Calculated properties

Q: What does PBEsol give for the band of the O-H stretch of weakly hydrogen-bonded OH bonded to Si (the higher in wavenumber of 2 such; 2 modes per cell) at the reacting site before the step O-H* + Hf(MeCp)2Me(OMe) → O-Hf(MeCp)Me(OMe)* + MeCpH on OH-terminated α-cristobalite SiO2(101) with 4.9 single Si-OH groups per nm² (1.6 nm² surface cell) (remark: not checked against measurements)?
A: The infrared intensity per cell for polarization perpendicular to the surface is 3.4 km/mol.